Simulation summary

With RPBE ΔSCF on r²SCAN+rVV10 geometries, we obtain for a surface Ta atom (bonded to H and 10 Ta; level with the adsorbate-free surface's top heavy atom; one of 2 alike) beside reacted iPrOH (split into C3H7O (on Ta) and H (on Ta)) on adsorbate-free Ta(110) (coverage 0.81 per nm²) (remark: other products may be lower) a binding energy of the Ta 4f7/2 photoemission line (zero at the Fermi level, calibrated using one measured line) of 21.99 eV and a Ta 4f7/2 relative binding energy (substrate line set to zero) of 0.42 eV.